compound	space group	system	theory	result
orthorhombic Mo1 N1 W1	Imma	[100], [001] shear strain component = +4.5%	PET-OMat-S (machine-learned potential)	E<sub>strain</sub> 9.462 meV atom⁻¹; σ<sub>shear</sub> 5.356 GPa
cubic Hf1 Si1 V1	F-43m	-	DFT-PBE	net magnetic moment μ 1.27 Bohr magnetons per atom